First-principles data

GGA-PBEsol run on indium bismuthide (InBi) (F-43m), (110) surface, 4.8 Å thick finished: surface energy = 0.29 J/m2
r²SCAN run on zirconium titanate (ZrTiO4) (P2/c), (001) surface, 5.1 Å thick finished: surface energy = 1.15 J/m2
optB88-vdW run on (100)-oriented Lu2Pd2In surface (P4/mbm), 11.4 Å thick (remark: doubtful: it includes the strain energy of another functional's geometry) finished: surface energy = 1.49 J/m2
WC run on (11-20)-oriented CdZnSeTe surface (R3m), 8.8 Å thick finished: surface energy = 0.37 J/m2
GGA-PBE run on (110)-oriented fcc iridium surface, 4.1 Å thick finished: surface energy = 2.86 J/m2
GGA-PBE run on tantalum tetratelluride (TaTe4) (P4/mcc), (100) surface, 6.6 Å thick finished: surface energy = 0.10 J/m2
GGA-PBEsol run on cupric oxide (CuO) (P42/mmc), (101) surface, 5.1 Å thick (remark: doubtful: it includes the strain energy of another functional's geometry) finished: surface energy = 1.04 J/m2
GGA-PBEsol run on barium disulfide (BaS2) (Cmcm), (001) surface, 15.0 Å thick finished: surface energy = 0.38 J/m2